Simulation summary

LDA predicts that rutile-phase TiO2 with 1 substitutional Si on the Ti sublattice per 8-formula-unit supercell (C2/m phase in a (001) film, misfit strain um = -2%, referred to ideal rutile axes a ≤ b) (remark: the same calculation in r2SCAN+rVV10 missed its lab check; r2SCAN+rVV10 missed a lab check of how strain shifts anatase's soft mode; undoped rutile TiO2 comes out much too soft) has an a-axis soft-mode frequency of 125 cm-1, a soft-mode wavenumber along b of 125 cm-1, a frequency of the soft mode polarized along c of 125 cm-1, a relative weight of the soft mode in the phonon part of the permittivity (E ∥ a) of 0.11, a relative contribution of the soft mode to the lattice dielectric constant along b of 0.11 and a relative weight of the soft mode in the phonon part of the permittivity (E ∥ c) of 0.17.